DFT results

Within ωB97M-V//ωB97X-D3(BJ), the pre-reactive complex for the oxidative addition reaction PtCl2(CO) + HCl → PtHCl3(CO) in the gas phase (singlet state) (remark: not checked against measurements) is found to have an enthalpy at 298 K relative to the separated reactants of -88.7 kJ/mol.

the entrance complex for the WF5 + SiCl3F abstraction channel of the gas-phase WF6 + SiCl3 reaction (S = 1/2) was studied in PBE0-D3(BJ)//ωB97X-D3(BJ) (remark: not checked against measurements; strong spin-orbit coupling is left out), where its enthalpy at 298 K relative to the separated reactants equals -6.0 kJ/mol.

the reactant complex of the gas-phase reaction Si(CH3)2(N(CH3)2)2 + cyclo[NHSiH2NHSiH2] → Si(CH3)2(N(CH3)2)(cyclo[NSiH2NHSiH2]) + HN(CH3)2 (singlet; second reactant: a molecular model of a silazane ring of two Si; surface modeled: silicon nitride) was studied in ωB97M-V//ωB97X-D3(BJ) (remark: not checked against measurements; a structure keeps a stray imaginary mode), where its enthalpy at 298 K relative to the separated reactants equals -26.2 kJ/mol.

Within r2SCAN-D4//ωB97X-D3(BJ), the reactant complex of the gas-phase ligand exchange WOF4 + AlH3 → WH(O)F3 + AlH2F (singlet) (remark: not checked against measurements) is found to have an enthalpy at 298 K relative to the separated reactants of -101.1 kJ/mol.

Within ωB97M-V//ωB97X-D3(BJ), the product-side complex on the gas-phase ligand-exchange pathway from RuF5 + SiH2Cl2 to RuHF4 + SiHCl2F (quartet state) (remark: not checked against measurements) is found to have an enthalpy at 298 K relative to the separated reactants of -251.2 kJ/mol.

Within r2SCAN-D4//ωB97X-D3(BJ), the pre-reaction complex of the gas-phase silylation Ta(CH3)3Cl2 + Si2H6 → Ta(SiH3)(CH3)3Cl + SiH3Cl (singlet state) (remark: not checked against measurements) is found to have an enthalpy at 298 K relative to the separated reactants of -5.4 kJ/mol.

the product-side complex on the gas-phase ligand-exchange pathway from SiBr4 + Al(CH3)3 to SiBr3CH3 + Al(CH3)2Br (singlet state) was studied in r2SCAN-D4//ωB97X-D3(BJ) (remark: not checked against measurements), where its enthalpy at 298 K relative to the separated reactants equals -140.7 kJ/mol.

an intermediate of the gas-phase ligand exchange MoO2Cl2 + Al(N(CH3)2)3 → MoO2(N(CH3)2)Cl + Al(N(CH3)2)2Cl (spin multiplicity 1, containing both the breaking and the forming bonds) was studied in PBE0-D3(BJ)//ωB97X-D3(BJ) (remark: not checked against measurements), where its enthalpy at 298 K relative to the separated reactants equals -136.7 kJ/mol.

Within r2SCAN-D4//ωB97X-D3(BJ), the reactant complex of the gas-phase reaction Ru(chd)(CO)2 + HOSiH2OSiH2OH → RuH(OSiH2OSiH2OH)(chd)(CO)2 (singlet; second reactant: a molecular model of a pair of neighbouring silanols; surface modeled: silica; chd: 1,3-cyclohexadiene) (remark: not checked against measurements) is found to have an enthalpy at 298 K relative to the separated reactants of -119.3 kJ/mol.

the reactant complex of the gas-phase protolysis Ir(acac)(CO)2 + HN(CH3)2 → Ir(N(CH3)2)(CO)2 + Hacac (singlet; Hacac: acetylacetone (enol), acac: acetylacetonate) was studied in r2SCAN-D4//ωB97X-D3(BJ) (remark: not checked against measurements), where its enthalpy at 298 K relative to the separated reactants equals -16.6 kJ/mol.

an intermediate of the gas-phase silylation Ru(MeCp)2 + SiH4 → Ru(MeCp)(SiH3) + MeCpH (singlet, whose only reacting bonds are the old Ru-C and the new Ru-Si; MeCpH: 1-methylcyclopentadiene) was studied in r2SCAN-D4//ωB97X-D3(BJ) (remark: not checked against measurements), where its enthalpy at 298 K relative to the separated reactants equals 83.3 kJ/mol.

Within PW6B95-D3(BJ)//ωB97X-D3(BJ), the entrance complex for the WOCl3 + SiH3Cl abstraction channel of the gas-phase WOCl4 + SiH3 reaction (S = 1/2) (remark: not checked against measurements; strong spin-orbit coupling is left out) is found to have an enthalpy at 298 K relative to the separated reactants of -17.2 kJ/mol.

the product complex (PC) of Al(CH3)3(g) + Si(OH)(OSiH3)3(g) → Al(CH3)2(OH)(g) + Si(CH3)(OSiH3)3(g) (singlet; second reactant: a molecular model of a lone silanol; surface modeled: silica) was studied in PBE0-D3(BJ)//ωB97X-D3(BJ) (remark: not checked against measurements), where its enthalpy at 298 K relative to the separated reactants equals -125.4 kJ/mol.

the product complex of the gas-phase protolysis Mo(CH2CHCH2)Cp(CO)2 + HCl → MoCpCl(CO)2 + CH3CHCH2 (singlet state) was studied in ωB97M-V//ωB97X-D3(BJ) (remark: not checked against measurements), where its enthalpy at 298 K relative to the separated reactants equals -79.7 kJ/mol.

the product complex in the SiH3SiCl3 + HN(CH3)2 silylation channel of the gas-phase SiH3N(CH3)2 + SiHCl3 reaction (singlet state) was studied in r2SCAN-D4//ωB97X-D3(BJ) (remark: not checked against measurements), where its enthalpy at 298 K relative to the separated reactants equals 13.5 kJ/mol.

Within ωB97M-V//ωB97X-D3(BJ), the reactant complex of the gas-phase reaction HfCpCl3 + Si(NH2)(OSiH3)3 → Hf(NH2)CpCl2 + SiCl(OSiH3)3 (singlet; second reactant: a molecular model of an amino group on oxide; surface modeled: silicon oxynitride) (remark: not checked against measurements) is found to have an enthalpy at 298 K relative to the separated reactants of -99.4 kJ/mol.

Within PW6B95-D3(BJ)//ωB97X-D3(BJ), the entrance-channel complex for Mo(CO)5(g) + HOSiH2OSiH2OH(g) → MoH(OSiH2OSiH2OH)(CO)5(g) (singlet; second reactant: a molecular model of a pair of neighbouring silanols; surface modeled: silica) (remark: not checked against measurements) is found to have an enthalpy at 298 K relative to the separated reactants of -95.0 kJ/mol.

Within ωB97M-V//ωB97X-D3(BJ), the initial complex of MoOCl3 with BH3 on the gas-phase ligand-exchange pathway to MoH(O)Cl2 + BH2Cl (S = 1/2) (remark: not checked against measurements) is found to have an enthalpy at 298 K relative to the separated reactants of -68.6 kJ/mol.

Within PW6B95-D3(BJ)//ωB97X-D3(BJ), the reactant complex of the gas-phase abstraction Al(C2H5)3 + CH3 → Al(CH3CH)(C2H5)2 + CH4 (doublet) (remark: not checked against measurements) is found to have an enthalpy at 298 K relative to the separated reactants of -32.6 kJ/mol.

Within PBE0-D3(BJ)//ωB97X-D3(BJ), the entrance-channel complex of the protolysis NbCl5(g) + HN(CH3)2(g) → Nb(N(CH3)2)Cl4(g) + HCl(g) (singlet state) (remark: not checked against measurements) is found to have an enthalpy at 298 K relative to the separated reactants of -115.5 kJ/mol.

Within ωB97M-V//ωB97X-D3(BJ), the product-side complex on the gas-phase ligand-exchange pathway from VOCl3 + AlH3 to VH(O)Cl2 + AlH2Cl (singlet state) (remark: not checked against measurements) is found to have an enthalpy at 298 K relative to the separated reactants of -173.6 kJ/mol.

Within PW6B95-D3(BJ)//ωB97X-D3(BJ), the product-side complex on the gas-phase ligand-exchange pathway from MoO2Cl2 + AlH(CH3)2 to MoH(O)2Cl + Al(CH3)2Cl (singlet state) (remark: not checked against measurements) is found to have an enthalpy at 298 K relative to the separated reactants of -155.2 kJ/mol.

Within ωB97M-V//ωB97X-D3(BJ), the reactant complex of the gas-phase insertion NbH3Cp2 + SiH2 → NbH2(SiH3)Cp2 (singlet) (remark: not checked against measurements) is found to have an enthalpy at 298 K relative to the separated reactants of -100.2 kJ/mol.

the product complex of the gas-phase ligand exchange ReCl5 + Si2H6 → ReHCl4 + SiH3SiH2Cl (triplet) was studied in PBE0-D3(BJ)//ωB97X-D3(BJ) (remark: not checked against measurements; strong spin-orbit coupling is left out), where its enthalpy at 298 K relative to the separated reactants equals -60.3 kJ/mol.

Within PBE0-D3(BJ)//ωB97X-D3(BJ), the product complex of the gas-phase protolysis Ir(MeCp)(chd) + N2H4 → Ir(NH2NH)(chd) + MeCpH (singlet; MeCpH: 1-methylcyclopentadiene, chd: 1,3-cyclohexadiene) (remark: not checked against measurements) is found to have an enthalpy at 298 K relative to the separated reactants of 74.3 kJ/mol.

the product complex of the gas-phase ligand exchange SiHCl3 + Al(C2H5)3 → SiCl3CH2CH3 + AlH(C2H5)2 (singlet) was studied in r2SCAN-D4//ωB97X-D3(BJ) (remark: not checked against measurements), where its enthalpy at 298 K relative to the separated reactants equals -55.8 kJ/mol.

the reactant complex of the gas-phase oxygen transfer RhCl3 + N2O → RhOCl3 + N2 (singlet state) was studied in PW6B95-D3(BJ)//ωB97X-D3(BJ) (remark: not checked against measurements; a ground state's spin is unsure), where its enthalpy at 298 K relative to the separated reactants equals -37.7 kJ/mol.

Within ωB97M-V//ωB97X-D3(BJ), the entrance-channel complex of the protolysis MoCl4(g) + CH3CH(CH3)OH(g) → Mo(CH3CH(CH3)O)Cl3(g) + HCl(g) (spin multiplicity 3) (remark: not checked against measurements) is found to have an enthalpy at 298 K relative to the separated reactants of -86.0 kJ/mol.

the reactant complex of the gas-phase reaction HfCpCl3 + cyclo[OSiH2OSiH2] → Hf(OSiH2OSiH2Cl)CpCl2 (singlet; second reactant: a molecular model of a siloxane ring of two Si; surface modeled: silica) was studied in PW6B95-D3(BJ)//ωB97X-D3(BJ) (remark: not checked against measurements), where its enthalpy at 298 K relative to the separated reactants equals -76.4 kJ/mol.

an intermediate of the gas-phase ligand exchange WOF4 + AlH(CH3)2 → WH(O)F3 + Al(CH3)2F (singlet, with both the old and the new bonds) was studied in PBE0-D3(BJ)//ωB97X-D3(BJ) (ωB97X-V for some structures) (remark: not checked against measurements), where its enthalpy at 298 K relative to the separated reactants equals -137.1 kJ/mol.

the reactant complex of the gas-phase reaction Ru(chd)(CO)2 + cyclo[NHSiH2NHSiH2] → RuH(cyclo[NSiH2NHSiH2])(chd)(CO)2 (singlet; second reactant: a molecular model of a silazane ring of two Si; surface modeled: silicon nitride; chd: 1,3-cyclohexadiene) was studied in ωB97M-V//ωB97X-D3(BJ) (remark: not checked against measurements; a structure keeps a stray imaginary mode), where its enthalpy at 298 K relative to the separated reactants equals -128.6 kJ/mol.

Within ωB97M-V//ωB97X-D3(BJ), the complex formed by MoCl4 and SiH3N(CH3)2 in the gas phase before they exchange ligands to produce Mo(N(CH3)2)Cl3 and SiH3Cl (spin multiplicity 3) (remark: not checked against measurements) is found to have an enthalpy at 298 K relative to the separated reactants of -89.6 kJ/mol.